Calculated properties

r2SCAN meta-GGA gives NbRuO4 (Cmmm) (remark: doubtful: it includes the strain energy of another functional's geometry) a formation energy from the elements of -2.05 eV/atom.
r2SCAN meta-GGA predicts that BiTaSc2O8 (I-4) has an orientationally averaged effective hole mass (harmonic average) of 1.977 mₑ.